According to RPBE, an individual molybdenum adatom on a two-monolayer pseudomorphic tungsten film on Ta(110) (remark: the same calculation in r2SCAN+rVV10 missed its lab check on metal adatoms; the added element's arrangement is assumed) has an energy of adsorption from the free atom (negative for stable adsorption) of -4.925 eV.
At the PBEsol level, a single molybdenum adatom on Ru(0001) whose surface layer is a quarter Co (remark: the same calculation in r2SCAN+rVV10 missed its lab check on metal adatoms; the added element's arrangement is assumed) shows an energy of adsorption from the free atom (negative for stable adsorption) of -6.102 eV.
According to r²SCAN+rVV10, an isolated Cu adatom on a pseudomorphic Ru monolayer on Ir(111) (remark: this method missed its lab check on metal adatoms; the program warned about an electronic state; the added element's arrangement is assumed) has an energy of adsorption from the free atom (negative for stable adsorption) of -3.769 eV.
At the rev-vdW-DF2 level, In/TiN(100) (single adatom, bare surface) (remark: the same calculation in r2SCAN+rVV10 missed its lab check on metal adatoms; the program warned about an electronic state) shows an energy of adsorption from the free atom (negative for stable adsorption) of -1.800 eV.
At the PBEsol level, an isolated Mo adatom on Mo(110) with 0.25 ML of Pb substituted into the surface layer (remark: the same calculation in r2SCAN+rVV10 missed its lab check on metal adatoms; the adatom is metastable, as it's lower once it enters or rearranges the surface; the added element's arrangement is assumed) shows an energy of adsorption from the free atom (negative for stable adsorption) of -5.158 eV.
At the PBEsol level, N/GaN(101̄0) (single adatom, bare surface) (remark: not checked against measurements; the adatom is metastable, as it's lower once it enters or rearranges the surface) shows an energy of adsorption from the free atom (negative for stable adsorption) of -3.012 eV.
At the r²SCAN+rVV10 level, a lone Mo ad-atom on Co(0001) (remark: this method missed its lab check on metal adatoms; functionals disagree on its spin) shows an energy of adsorption from the free atom (negative for stable adsorption) of -3.387 eV.
According to RPBE, a single Rh adatom on Rh(111) under 3% of biaxial compression (remark: the same calculation in r2SCAN+rVV10 missed its lab check on metal adatoms) has an energy of adsorption from the free atom (negative for stable adsorption) of -3.666 eV.
According to r²SCAN+rVV10, a single W adatom on W(110) with Pd in a quarter of its top layer (remark: this method missed its lab check on metal adatoms; the added element's arrangement is assumed) has an energy of adsorption from the free atom (negative for stable adsorption) of -6.734 eV.
At the RPBE level, a single iridium adatom on the bare NiSi(010) surface indexed in the Pnma setting with b as the smallest lattice parameter (remark: the same calculation in r2SCAN+rVV10 missed its lab check on metal adatoms; the adatom is metastable, as it's lower once it enters or rearranges the surface; the thin slab distorts; the surface is metastable, as it has a lower form) shows an energy of adsorption from the free atom (negative for stable adsorption) of -7.175 eV.
At the RPBE level, a single Cu adatom on Cu(111) at an I coverage of 0.25 ML (remark: the same calculation in r2SCAN+rVV10 missed its lab check on metal adatoms; the added element's arrangement is assumed) shows an energy of adsorption from the free atom (negative for stable adsorption) of -2.618 eV.
According to RPBE, a lone Mo ad-atom on Au(111) (remark: the same calculation in r2SCAN+rVV10 missed its lab check on metal adatoms) has an energy of adsorption from the free atom (negative for stable adsorption) of -2.026 eV.